First-principles data

Within DFT (PBEsol), Pb₂ZrTiO₆ (I4mm) is found to have a hole mass (harmonic mean over directions) of 0.502 m_e.
Within rev-vdW-DF2, H₂SeO₃ (P1) (at 6 GPa) is found to have a hole mass (harmonic mean over directions) of 1.792 m_e.
Within DFT (PBEsol), γ-Sn₃N₄ (at 6 GPa) (remark: doubtful) is found to have a hole mass (harmonic mean over directions) of 0.793 m_e.
BN (P-6m2) (+4.5% biaxial strain in the (0001) plane) was studied in DFT-LDA (remark: doubtful), where its hole mass (harmonic mean over directions) equals 0.943 m_e.